DFT results

crystal & space group & case & theory & remark & result \\
\hline
ordered In0.25Ga0.75P0.75As0.25 & R3m & (0001)-plane biaxial strain: -1% & r2SCAN & - & lowest Γ-point phonon frequency excluding acoustic modes (imaginary reported as negative) 45.40 cm^-1 \\
Lu2AuZn & Pm & - & vdW-DF-cx & - & DOS near E_F (about ±0.2 eV) 0.664 states/eV per atom; average v_F 3.358 10⁵ m/s \\
PdRhMg4 & P4/mmm & - & PET-OMAD-S (machine-learned potential) & - & E_f -0.43 eV atom⁻¹ \\
YCaPS & R3m & - & LC-ωPBE & - & calculated minimum direct band gap 6.584 eV \\
ordered CuS0.25Se0.25Te0.5 & P3m1 & - & r2SCAN & - & DOS near E_F (about ±0.2 eV) 0.723 states/eV per atom \\
GaZnPdSr & Cm & - & PBEsol & doubtful: it relaxed to a cell whose proportions differ from the given one's by over 8% & DOS near E_F (about ±0.4 eV) 0.464 states/eV per atom \\
SnCu3 & P63/mmc & (0001)-plane biaxial strain: -1% & r2SCAN+SOC & - & average in-plane stress (tensile positive) -1.846 GPa \\
CuSc2O & R3m & +3% biaxial strain in the (0001) plane & r2SCAN+rVV10 & - & DOS near E_F (about ±0.2 eV) 0.643 states/eV per atom; average v_F 2.418 10⁵ m/s; strain energy 15.63 meV atom⁻¹; average in-plane stress (tensile positive) 5.492 GPa \\
Ti2TaAl9 & Fmmm & - & PBEsol & - & E_f -0.39 eV atom⁻¹ \\
lithium niobite & P63/mmc & (10-10)-plane biaxial strain: -1% & SOGGA & - & static dielectric constant ε_0 13.7 \\
Ba2NF & R-3m & P = 8 GPa & HSE06 & - & calculated band gap 1.60 eV \\
PtK2F4Cl2 & I4/mmm & - & r2SCAN & without LO-TO splitting & highest-frequency Γ mode without LO–TO splitting 572 cm^-1 \\
Hg2Pb3S3Te2 & R3m & - & HSE06 & - & calculated band gap 0.48 eV \\
PdTe5 & P2/m & - & PET-OMAD-S (machine-learned potential) & - & average volume per atom 27.5 Å³ per atom \\
Al2GaN3 & I4/mmm & (001)-plane biaxial strain: -1.6% & PBEsol & without LO-TO splitting & highest-frequency Γ mode without LO–TO splitting 700 cm^-1 \\
SnIn2SrO6 & R3 & - & r2SCAN & - & average volume per atom 13.6 Å³ per atom \\
WTi2 & C2/m & - & EAM (force field) & - & lowest Γ-point phonon frequency excluding acoustic modes (imaginary reported as negative) 75.37 cm^-1 \\
AlGa3BP5 & Imm2 & - & PBEsol & - & E_f -0.30 eV atom⁻¹ \\
MoHfZr & P3m1 & - & WC & doubtful & average v_F 3.309 10⁵ m/s \\
ZnCu6Pd & P4/mmm & - & PBEsol & - & average volume per atom 12.0 Å³ per atom \\
Ga5N4As & I-4m2 & - & HSE06 & - & average volume per atom 13.2 Å³ per atom \\
SnHfZn2Mg2O8 & C2/m & - & r2SCAN & - & lowest Γ-point phonon frequency excluding acoustic modes (imaginary reported as negative) 84.40 cm^-1 \\
ordered Cd0.25Hg0.75Se0.25Te0.75 & R3m & - & N12 & - & average volume per atom 33.7 Å³ per atom \\
Pt3SSe5 & P3m1 & - & optB88-vdW & - & E_f -0.39 eV atom⁻¹ \\